{"compound": "Fe2Ni8Ge", "space_group": "C2/m", "system": "(100)-oriented surface", "method": "DFT-r2SCAN", "WF [eV]": 4.66}